compound  space group  system  method  remark  result
CoIr3  Pmmm, No. 47  neutral Co on the Ir site (next to 2 Co and 10 Ir), supercell of 32 atoms  r2SCAN+rVV10  -  density of states within about 0.4 eV of the Fermi level 0.986 states/eV per atom; spin polarisation near the Fermi level -12.39 %; net spin moment of the cell 18.59 μB; largest spin moment on one atom 1.994 μB
Ga3La3Ge  Imm2, No. 44  -  PBEsol  -  density of states within about 0.4 eV of the Fermi level 0.755 states/eV per atom
ordered Hf0.75Ti0.25N  Cmmm, No. 65  -  r2SCAN  -  density of states within about 0.4 eV of the Fermi level 0.362 states/eV per atom
PtZrSe2Te2  P3m1, No. 156  neutral missing Zr atom (next to 3 Se and 3 Te), supercell of 36 atoms  HSE06  -  density of states within about 0.4 eV of the Fermi level 0.237 states/eV per atom
Ba3Sc2TaO9  P-3m1  neutral Ba vacancy (site 2 of 2), 30-atom cell  MS-PBEl  -  density of states within about 0.4 eV of the Fermi level 0.717 states/eV per atom
Te6As7P  Pm, No. 6  -  LDA  -  density of states within about 0.4 eV of the Fermi level 0.219 states/eV per atom
SnHgCu2Se4  Amm2, No. 38  -  optB88-vdW  -  density of states within about 0.4 eV of the Fermi level 0.325 states/eV per atom
Rh3Nb2Ta  P4/mmm, No. 123  -  LDA  -  density of states within about 0.4 eV of the Fermi level 0.813 states/eV per atom
WNi2  P6/mmm  neutral C interstitial, 36-atom cell  AM05  doubtful  density of states within about 0.4 eV of the Fermi level 0.711 states/eV per atom
IrTiGe  P63/mmc, No. 194  -  HSEsol  -  density of states within about 0.4 eV of the Fermi level 0.445 states/eV per atom
MoTa3C2  P3m1, No. 156  B incorporated on the C sublattice (next to 3 Mo and 3 Ta), 1 in every 8 substituted  rev-vdW-DF2  -  density of states within about 0.4 eV of the Fermi level 0.338 states/eV per atom
Hf2Ni3CuAl2  P3m1  neutral Al vacancy (next to 6 Ni), 32-atom cell  HSE06  -  density of states within about 0.4 eV of the Fermi level 0.394 states/eV per atom
NpH3  P-3m1  neutral N interstitial, 48-atom cell  HSE06  -  density of states within about 0.4 eV of the Fermi level 0.191 states/eV per atom; spin polarisation near the Fermi level 20.62 %; net spin moment of the cell 0.796 μB; largest spin moment on one atom 2.981 μB
AlAu2Sc  Fm-3m, No. 225  neutral missing Al atom, supercell of 32 atoms  HISS  -  density of states within about 0.4 eV of the Fermi level 0.359 states/eV per atom
Al3NiCoRu  P4mm, No. 99  Sn incorporated on the Al sublattice (next to 6 Al, 4 Co and 4 Ni), 1 in every 12 substituted  GAM  -  density of states within about 0.4 eV of the Fermi level 0.487 states/eV per atom; spin polarisation near the Fermi level 0.30 %; net spin moment of the cell 1.124 μB; largest spin moment on one atom 0.405 μB
GaCuSrSi2  I-4m2, No. 119  neutral C interstitial, supercell of 25 atoms  HISS  -  density of states within about 0.4 eV of the Fermi level 0.212 states/eV per atom